Task: estimate the PBE+D3(BJ) result for NbMo₂WS₃Se₅ (space group Pm, no. 6).
Answer: avg. distance from W to its 6 NNs 2.462 Å and avg. distance from Mo to its 6 NNs 2.501 Å

Q: What does DFT-r2SCAN give for NbWTi₂O₈ (space group Cm, no. 8)?
A: The avg. distance from W to its 6 NNs is 1.995 Å and the avg. distance from Nb to its 6 NNs is 2.054 Å.

Q: What does PBE+D3(BJ) give for NbW₃S₄Se₄ (space group Cm, no. 8)?
A: The avg. distance from W to its 6 NNs is 2.483 Å and the avg. distance from Nb to its 6 NNs is 2.488 Å.